Computed values

Within ωB97M-V/SMD//B3LYP-D4, the fourth transition state in the aqueous cleavage of the Si-N bond of Si(NHSiH3)2(NH2)-NHSiH3 (a cluster model of silicon nitride) by HF2⁻ with NH4⁺ (3 further explicit waters, etchant at 1 mol/L, its parts already together, associative path; at this point: Si-N breaks) is found to have a Wiberg bond index of the Si–N bond to the leaving group of 0.15, an intrinsic atomic orbital (IAO) charge on the Si center of 1.80 e and a net atomic charge of the leaving N from IAO population analysis of -1.00 e.